First-principles data

| crystal | symmetry | system | theory | result |
|---|---|---|---|---|
| ZrTi₂NbN₄ | P2/m, monoclinic | - | DFT-r2SCAN | permittivity at 633 nm (ε1) -14; permittivity at 633 nm (ε2) 4.1 |
| V6O7F5 | P1 | - | r2SCAN+U | nearest neighbours (V–O) 1.77 Å; nearest neighbours (V–F) 1.97 Å |
| CuZn₃InS₅ | P1, triclinic | - | DFT-r2SCAN | r2SCAN gap without the coupling 1.31 eV |
| Ti6IrSb | Pm-3 | 193Ir Mössbauer spectrum | DFT-r2SCAN | isomer shift against Ir metal (Ir) 1.69 mm/s |